Lu$_{2}$LiSbO$_{6}$ (R3) was studied in HSE06, where its volume equals 12.9 Å³ per atom.

LiC3I (P3) was studied in r2SCAN+rVV10, where its shear modulus equals 38 GPa and its Young's modulus equals 94 GPa.

Within PBE, LiYPtSn (F-43m) is found to have a formation energy of -0.92 eV per atom.

Co$_{2}$Ta$_{3}$B$_{3}$Te (C2/m) was studied in r2SCAN+rVV10, where its formation energy equals -0.56 eV per atom.